Simulation summary

When Ni2GeSi in P21/m is calculated with r2SCAN meta-GGA, the crystal density is 7.18 g/cm^3, the energy relative to competing phases is 33 meV/atom, the E_coh is 4.83 eV per atom and the N(E_F) is 0.27 per eV per atom.
When Co2WN3 in Cmc2_1 is calculated with r2SCAN meta-GGA, the crystal density is 8.41 g/cm^3, the energy relative to competing phases is 153 meV/atom, the E_coh is 5.37 eV per atom and the N(E_F) is 0.21 per eV per atom.
When Cr3SnN in P-4m2 is calculated with r2SCAN meta-GGA, the crystal density is 6.92 g/cm^3, the energy relative to competing phases is 103 meV/atom, the E_coh is 3.94 eV per atom and the N(E_F) is 0.55 per eV per atom.
When MgPdAu6 in I4/mmm is calculated with r2SCAN meta-GGA, the crystal density is 15.99 g/cm^3, the energy relative to competing phases is 5 meV/atom, the E_coh is 3.53 eV per atom and the N(E_F) is 0.28 per eV per atom.